{"formula": "tantalum oxide dichloride (TaOCl2)", "sg": "C2/m", "xc": "r²SCAN+rVV10", "density ρ [g/cm3]": 5.59, "decomposition energy ΔE_d (compound minus competing phases) [meV/atom]": -10, "E_coh per atom [eV per atom]": 5.61}
{"formula": "CuNi2O3", "sg": "C2/m", "xc": "r²SCAN+U", "density ρ [g/cm3]": 6.74}
{"formula": "BaGa2O4", "sg": "P6322", "xc": "r²SCAN", "density ρ [g/cm3]": 5.06, "E_coh per atom [eV per atom]": 5.11}
{"formula": "CoCuGa3", "sg": "P4mm", "xc": "r²SCAN", "density ρ [g/cm3]": 7.94, "E_coh per atom [eV per atom]": 3.53, "DOS at E_F [per eV per atom]": 0.30}